Calculated properties

Q: What does MS2 give for the (1 0 0) face of AcHO2 (P21) (thickness t = 12.7 Å)?
A: The electron affinity χ is 1.22 eV.

Q: What does DFT (PBEsol) give for the (1 0 0) face of trirutile-type Ta2NiO6 (thickness t = 4.7 Å)?
A: The electron affinity χ is 5.82 eV.

Task: estimate the CAM-B3LYP result for Br incorporated on the I sublattice in Sr2OI2 (Ibam) (substitution level 1/12).
Answer: computed largest gap near E_F 7.231 eV and computed gap between the highest occupied and lowest unoccupied levels 7.231 eV

Q: What does r2SCAN meta-GGA give for the (0 1 0) face of Sn4Ni2Ca3 (C2/m) (thickness t = 6.8 Å)?
A: The average nearest-neighbour interatomic distance is 2.711 Å, the extent of the slab's atomic coordinates along the surface normal is 5.153 Å and the shortest interatomic contact is 2.418 Å.

Task: estimate the DFT (PBEsol) result for a film, in (11-20) orientation, of PdTe (thickness ≈ 10 Å).
Answer: WF 4.67 eV

Q: What does HSE06 hybrid DFT give for a neutral Zn antisite on the Ag site (site 3 of 5) in GaZn3Ag12 (P4/mmm) (relative to the pure elements, supercell of 32 atoms) (remark: doubtful: it includes the strain energy of another functional's geometry)?
A: The defect formation enthalpy ΔH_f is -0.07 eV.

Q: What does r2SCAN+rVV10 give for the (11-20) surface of CrRh3 (P-6m2) (8.0 Å film) (remark: doubtful: it includes the strain energy of another functional's geometry)?
A: The surface formation energy is 3.18 J/m^2.

Task: estimate the DFT-LDA result for Zn6NbZr (P4/mmm).
Answer: mean density of states in a window of roughly ±0.4 eV centred on E_F 0.541 states/eV per atom

Q: What does r2SCAN+rVV10 give for SnCdS2 (P4/mmm)?
A: The unit-cell parameter a is 3.963 Å and the unit-cell edge length c is 5.582 Å.

Task: estimate the r2SCAN meta-GGA result for CoPTe (Pca21).
Answer: unit-cell parameter a 5.836 Å, b lattice parameter 5.860 Å, unit-cell edge length c 5.841 Å, D_calc 7.232 g/cm^3, average nearest-neighbour interatomic distance 2.358 Å and shortest interatomic contact 2.288 Å

Q: What does r2SCAN meta-GGA give for Au incorporated on the Cu sublattice (site 3 of 4) in Cu3Ni (R-3m) (doped with 4.17% gold) (remark: doubtful: differences from other cells or methods may come from unequal k-meshes, smearings or other settings)?
A: The mean density of states in a window of roughly ±0.4 eV centred on E_F is 0.607 states/eV per atom.

Q: What does r2SCAN+SOC give for BiGa3 (P4mm) (remark: doubtful)?
A: The mean density of states in a window of roughly ±0.4 eV centred on E_F is 0.438 states/eV per atom.